Calculated properties

ωB97X-D3(BJ) predicts that Co(CH₂CHCH₂)(CO)₃ + Al(CH₃)₃ → Co(CH₃)(CO)₃ + Al(CH₂CHCH₂)(CH₃)₂ (gas-phase ligand exchange) has a Co–C internuclear separation for the new bond in the first-listed product of 1.99 Å, a Co-C Mayer BO (bond formed, product 1) of 0.85, a q_Co (Hirshfeld, product 1) of -0.01 e, a new Al–C bond length in the second product of 2.00 Å, an Al-C Mayer BO (bond formed, product 2) of 1.48 and a net charge on Al in the second product from Hirshfeld population analysis of 0.49 e.

ωB97X-D3(BJ) gives the pre-reaction complex of the gas-phase ligand exchange Co(CH₂CHCH₂)(CO)₃ + Al(CH₃)₃ → Co(CH₃)(CO)₃ + Al(CH₂CHCH₂)(CH₃)₂ (singlet) a distance between the Co and C atoms whose bond is broken in the reaction of 2.01 Å, a Mayer bond order of the reaction's scissile Co–C bond of 1.95, a distance between the Al and C atoms whose bond is broken in the reaction of 1.97 Å, a Mayer bond order of the reaction's scissile Al–C bond of 1.06, a Co–C separation for the bond created by the reaction of 3.79 Å and a Co-C MBO (bond formed on reaction) of 0.00.